Calculated properties

Within LDA, a (010)-oriented orthorhombic As2 Sr3 surface (No. 71) (slab thickness = 6.0 Å) is found to have an ionization potential (IP) of 2.51 eV.
A sheet of Mo2S3Se (Pmc21) (3 layers) was studied in r2SCAN+D3(BJ)-ATM (remark: doubtful), where its ionization potential (IP) equals 5.92 eV.
Within r2SCAN, the (010) surface of InGa4NAs4 (Cm) (7.8 Å film) is found to have an ionization potential (IP) of 5.28 eV.
a (10-10)-oriented rhombohedral I2 Rb1 Tl1 surface (No. 166) (slab thickness = 4.3 Å) was studied in HLE16, where its ionization potential (IP) equals 6.53 eV.
Within PBEsol+D3, the (11-20) surface of In3Ga2P4Sb (R3m) (6.2 Å film) is found to have an ionization potential (IP) of 5.09 eV.
a (110)-oriented chalcopyrite LiAlTe₂ surface (slab thickness = 6.7 Å) was studied in PBEsol, where its ionization potential (IP) equals 5.61 eV.
A sheet of Sb4S3Te3 (P2/m) (3 layers) was studied in LDA, where its ionization potential (IP) equals 5.07 eV.
The (11-20) surface of BaVAsO6 (P312) (5.0 Å film) was studied in HLE16, where its ionization potential (IP) equals 9.40 eV.